At the r²SCAN + SOC level, hole transport in Nd2O2Te (space group I4/mmm, #139) shows a Seebeck coefficient at 300 K and a carrier concentration of 1e+18 cm⁻³ of 608 μV/K, a Seebeck coefficient at 300 K and a carrier concentration of 1e+19 cm⁻³ of 415 μV/K, a Seebeck coefficient at 300 K and a carrier concentration of 1e+20 cm⁻³ of 242 μV/K and a Seebeck coefficient at 300 K and a carrier concentration of 1e+21 cm⁻³ of 91 μV/K. According to HSE06 + SOC, electrons in Al4SbAs3 (space group P-43m) has a Seebeck coefficient at 300 K and a carrier concentration of 1e+18 cm⁻³ of -294 μV/K, a Seebeck coefficient at 300 K and a carrier concentration of 1e+19 cm⁻³ of -123 μV/K and a Seebeck coefficient at 300 K and a carrier concentration of 1e+20 cm⁻³ of -35 μV/K. At the r²SCAN + SOC level, holes in Cd4SeS3 (space group Pmn21) shows a Seebeck coefficient at 300 K and a carrier concentration of 1e+18 cm⁻³ of 541 μV/K, a Seebeck coefficient at 300 K and a carrier concentration of 1e+19 cm⁻³ of 346 μV/K, a Seebeck coefficient at 300 K and a carrier concentration of 1e+20 cm⁻³ of 171 μV/K and a Seebeck coefficient at 300 K and a carrier concentration of 1e+21 cm⁻³ of 69 μV/K. At the r²SCAN + SOC level, electrons in PtSe4 (space group P21/c) (remark: The undoped crystal's own electrons and holes change the coefficient by 10 μV/K or more up to 10²¹ per cm³ at 300 K, up to 10²¹ at 600 K and up to 10²¹ at 900 K, and the second set's often at heavier doping and lower temperature too. Those values hang on the overlap, and on giving electrons and holes the same relaxation time. r2SCAN can close a real gap. HSE06 gives these bands no gap) shows a Seebeck coefficient at 300 K and a carrier concentration of 1e+18 cm⁻³ of -11 μV/K, a Seebeck coefficient at 300 K and a carrier concentration of 1e+19 cm⁻³ of -11 μV/K, a Seebeck coefficient at 300 K and a carrier concentration of 1e+20 cm⁻³ of -13 μV/K and a Seebeck coefficient at 300 K and a carrier concentration of 1e+21 cm⁻³ of -22 μV/K. According to r²SCAN + SOC, holes in Ag2O3 (space group Fdd2) (remark: The undoped crystal's own electrons and holes change the coefficient by 10 μV/K or more up to 10¹⁹ per cm³ at 600 K and up to 10²⁰ at 900 K, and the second set's often at heavier doping and lower temperature too. Those values, of which some even have their sign reversed, hang on the gap, and on giving electrons and holes the same relaxation time. r2SCAN usually makes a gap too narrow. HSE06 gives these bands a gap of 1.71 eV) has a Seebeck coefficient at 300 K and a carrier concentration of 1e+18 cm⁻³ of 732 μV/K, a Seebeck coefficient at 300 K and a carrier concentration of 1e+19 cm⁻³ of 534 μV/K, a Seebeck coefficient at 300 K and a carrier concentration of 1e+20 cm⁻³ of 338 μV/K and a Seebeck coefficient at 300 K and a carrier concentration of 1e+21 cm⁻³ of 160 μV/K. According to HSE06 + SOC, n-type carriers in Sr2Zn2Sb2O (space group P6_3/mmc, #194) has a Seebeck coefficient at 300 K and a carrier concentration of 1e+18 cm⁻³ of -478 μV/K, a Seebeck coefficient at 300 K and a carrier concentration of 1e+19 cm⁻³ of -283 μV/K, a Seebeck coefficient at 300 K and a carrier concentration of 1e+20 cm⁻³ of -112 μV/K and a Seebeck coefficient at 300 K and a carrier concentration of 1e+21 cm⁻³ of -26 μV/K. At the r²SCAN + SOC level, electrons in Ca2MgBi2 (space group Cmc21) (remark: The undoped crystal's own electrons and holes change the coefficient by 10 μV/K or more up to 10¹⁸ per cm³ at 300 K, up to 10¹⁹ at 600 K and up to 10¹⁹ at 900 K, and the second set's often at heavier doping and lower temperature too. Those values hang on the gap, and on giving electrons and holes the same relaxation time. r2SCAN usually makes a gap too narrow. HSE06 gives these bands a gap of 0.20 eV) shows a Seebeck coefficient at 300 K and a carrier concentration of 1e+18 cm⁻³ of -314 μV/K, a Seebeck coefficient at 300 K and a carrier concentration of 1e+19 cm⁻³ of -201 μV/K and a Seebeck coefficient at 300 K and a carrier concentration of 1e+20 cm⁻³ of -63 μV/K. At the HSE06 + SOC level, n-type carriers in YInTeO6 (space group P-31c, #163) shows a Seebeck coefficient at 300 K and a carrier concentration of 1e+18 cm⁻³ of -378 μV/K, a Seebeck coefficient at 300 K and a carrier concentration of 1e+19 cm⁻³ of -190 μV/K and a Seebeck coefficient at 300 K and a carrier concentration of 1e+20 cm⁻³ of -56 μV/K. At the r²SCAN + SOC level, n-type carriers in ZrP2S6 (space group P4_2/m, #84) shows a Seebeck coefficient at 300 K and a carrier concentration of 1e+18 cm⁻³ of -472 μV/K, a Seebeck coefficient at 300 K and a carrier concentration of 1e+19 cm⁻³ of -277 μV/K, a Seebeck coefficient at 300 K and a carrier concentration of 1e+20 cm⁻³ of -111 μV/K and a Seebeck coefficient at 300 K and a carrier concentration of 1e+21 cm⁻³ of -48 μV/K. According to HSE06 + SOC, holes in PdB2O4 (space group I-42d) has a Seebeck coefficient at 300 K and a carrier concentration of 1e+18 cm⁻³ of 683 μV/K, a Seebeck coefficient at 300 K and a carrier concentration of 1e+19 cm⁻³ of 485 μV/K, a Seebeck coefficient at 300 K and a carrier concentration of 1e+20 cm⁻³ of 288 μV/K and a Seebeck coefficient at 300 K and a carrier concentration of 1e+21 cm⁻³ of 102 μV/K. At the r²SCAN + SOC level, electrons in K5CuSb2 (space group R-3m) shows a Seebeck coefficient at 300 K and a carrier concentration of 1e+18 cm⁻³ of -306 μV/K, a Seebeck coefficient at 300 K and a carrier concentration of 1e+19 cm⁻³ of -133 μV/K, a Seebeck coefficient at 300 K and a carrier concentration of 1e+20 cm⁻³ of -91 μV/K and a Seebeck coefficient at 300 K and a carrier concentration of 1e+21 cm⁻³ of -49 μV/K. According to r²SCAN + SOC, n-type carriers in BiInAl2S6 (space group C2/c, #15) has a Seebeck coefficient at 300 K and a carrier concentration of 1e+18 cm⁻³ of -541 μV/K, a Seebeck coefficient at 300 K and a carrier concentration of 1e+19 cm⁻³ of -344 μV/K, a Seebeck coefficient at 300 K and a carrier concentration of 1e+20 cm⁻³ of -161 μV/K and a Seebeck coefficient at 300 K and a carrier concentration of 1e+21 cm⁻³ of -31 μV/K. According to HSE06 + SOC, n-type carriers in SrMgF4 (space group Cmcm, #63) has a Seebeck coefficient at 300 K and a carrier concentration of 1e+18 cm⁻³ of -422 μV/K, a Seebeck coefficient at 300 K and a carrier concentration of 1e+19 cm⁻³ of -230 μV/K and a Seebeck coefficient at 300 K and a carrier concentration of 1e+20 cm⁻³ of -78 μV/K. At the r²SCAN + SOC level, holes in ZnSnP14 (space group Pnma) (remark: The undoped crystal's own electrons and holes change the coefficient by 10 μV/K or more up to 10¹⁸ per cm³ at 900 K, and the second set's often at heavier doping and lower temperature too. Those values hang on the gap, and on giving electrons and holes the same relaxation time. r2SCAN usually makes a gap too narrow. In the DFT code and without spin-orbit coupling, HSE06 gives these bands a gap of 1.88 eV) shows a Seebeck coefficient at 300 K and a carrier concentration of 1e+18 cm⁻³ of 598 μV/K, a Seebeck coefficient at 300 K and a carrier concentration of 1e+19 cm⁻³ of 402 μV/K, a Seebeck coefficient at 300 K and a carrier concentration of 1e+20 cm⁻³ of 221 μV/K and a Seebeck coefficient at 300 K and a carrier concentration of 1e+21 cm⁻³ of 66 μV/K. According to r²SCAN + SOC, hole transport in ordered Cd0.25Zn0.75Se (space group Amm2, #38) has a Seebeck coefficient at 300 K and a carrier concentration of 1e+18 cm⁻³ of 467 μV/K, a Seebeck coefficient at 300 K and a carrier concentration of 1e+19 cm⁻³ of 280 μV/K, a Seebeck coefficient at 300 K and a carrier concentration of 1e+20 cm⁻³ of 134 μV/K and a Seebeck coefficient at 300 K and a carrier concentration of 1e+21 cm⁻³ of 47 μV/K. According to HSE06 + SOC, n-type carriers in orthorhombic inverse perovskite Ca3GeO (space group Pnma, #62) has a Seebeck coefficient at 300 K and a carrier concentration of 1e+18 cm⁻³ of -369 μV/K, a Seebeck coefficient at 300 K and a carrier concentration of 1e+19 cm⁻³ of -183 μV/K and a Seebeck coefficient at 300 K and a carrier concentration of 1e+20 cm⁻³ of -62 μV/K.